Computed values

- Rh4Ni (Immm), (001) facet, 6.6 Å film: PBEsol avg. NN distance rNN 2.509 Å, slab thickness d between the centres of the outermost atoms 4.960 Å, minimum distance between any two atoms 2.480 Å
- K2LiHgF6 (Fm-3m): r2SCAN-L DOS near EF (about ±0.4 eV) 0.454 states/eV per atom
- TiRh2Sn (I4/mmm), neutral Sn_Ti, 32-atom cell, from the pure elements: r2SCAN+SOC defect formation energy 2.48 eV
- NaBa2RuO6 (Fm-3m), (110) facet, 8.7 Å film: r2SCAN+rVV10 magnetization M 0.10 μ_B/atom
- Hf5VC2N4 (P3m1), neutral C_i, 48-atom cell, from the pure elements: r2SCAN defect formation energy 3.50 eV
- cubic KTaO3, Sn_Ta, 1 in 8: r2SCAN ΔE_sub 6.87 eV
- PbOsO3 (I41/amd), neutral V_Pb, 40-atom cell, from the pure elements: HSE06 (remark: doubtful: it includes the strain energy of another functional's geometry) defect formation energy 0.80 eV
- YInI6 (C2), atomically thin sheet, 1 layer: r2SCAN theoretical bandgap energy 2.24 eV
- BaZn3P3 (Pm-3n), Mg substituting for Zn, 1 in 12: HSE06 DOS near EF (about ±0.4 eV) 0.161 states/eV per atom
- CaZrFe4Si4 (P4/mmm), neutral V_Si (4-fold site), 40-atom cell: HSE06 (remark: doubtful) total spin magnetic moment of the cell 27.54 μB
- CrMnSe4 (P2/m), atomically thin sheet, 1 layer: r2SCAN DOS near EF (about ±0.2 eV) 0.305 states/eV per atom, spin polarisation near the Fermi level 62.35 %, largest local magnetic moment (spin contribution) 3.281 μB
- NbPtCu (P-6m2), (11-20) surface, 6.5 Å film: HSE06 DOS near EF (about ±0.2 eV) 0.589 states/eV per atom
- V6Mo (R-3), (11-20) surface, 16.7 Å film: r2SCAN DOS near EF (about ±0.2 eV) 1.406 states/eV per atom
- NiCuS4 (C2/c), atomically thin sheet, 1 layer: LDA (remark: doubtful: it includes the strain energy of another functional's geometry) ΔHf -0.21 eV per atom
- GeSi4O10 (Cm), N_O (site 3 of 7), 1 in 20: r2SCAN+D3(BJ) ΔE_sub 5.30 eV
- HgZnS2 (P-4m2), P_S, 1 in 16: r2SCAN+rVV10 ΔE_sub 2.02 eV
- Mg2ScSn3 (Cmmm), (100) surface, 9.0 Å film: HSE06 DOS near EF (about ±0.2 eV) 0.440 states/eV per atom
- PdCu3 (I4/mmm), (100) facet, 3.7 Å film: HSE06 (remark: doubtful: the k-mesh, or the interpolation on it, may be too coarse) WF 4.73 eV
- TiTa8 (I4/mmm): EAM (force field) incompressibility 179 GPa
- CsLiMgS2 (I-4m2), neutral Li vacancy, 25-atom cell: HSE06 theoretical widest gap in the density of states around EF 3.974 eV, theoretical energy gap between occupied and unoccupied states 0.195 eV, total spin magnetic moment of the cell 1 μB, largest local magnetic moment (spin contribution) 0.175 μB
- NaPrTiO4 (P4/nmm): r2SCAN DOS near EF (about ±0.4 eV) 0.117 states/eV per atom, spin polarisation near the Fermi level 98.73 %, largest local magnetic moment (spin contribution) 1.905 μB
- Cr2GaC MAX phase, Li_Ga, 1 in 8: PET-OMat-S (machine-learned potential) ΔE_sub 0.64 eV
- MoCoGe (Pnma): r2SCAN ΔHf -0.08 eV per atom
- Rb2TiF5 (Immm), (010) facet, 6.3 Å film: PBEsol+SOC (remark: doubtful: it includes the strain energy of another functional's geometry) surface energy 0.43 J/m^2
- W4IrCuAl10 (P4/mmm): MS-PBEl DOS near EF (about ±0.4 eV) 0.372 states/eV per atom
- CaPtGa2 (Cmcm), (010) facet, 5.0 Å film: WC WF 2.36 eV
- Mg4Pt2PdAu (R-3m), (10-10) facet, 5.2 Å film: r2SCAN+SOC DOS near EF (about ±0.2 eV) 0.321 states/eV per atom
- K2NaIrH6 (Fm-3m), Cd substituting for Ir, 1 in 4: HSE06 (remark: doubtful: it includes the strain energy of another functional's geometry) ΔE_sub 5.21 eV
- In3Al2Sb5 (Cm), neutral In_Al (site 1 of 2), 30-atom cell, from the pure elements: r2SCAN+rVV10 (remark: doubtful: it includes the strain energy of another functional's geometry) defect formation energy -0.07 eV
- Hf3Rh4In (R-3m): r2SCAN DOS near EF (about ±0.4 eV) 0.652 states/eV per atom
- LaPt4CuGa2 (R-3m): PBEsol ΔHf -0.70 eV per atom
- Zr2TiS6 (C2/m), atomically thin sheet, 1 layer: rVV10 ΔHf -1.51 eV per atom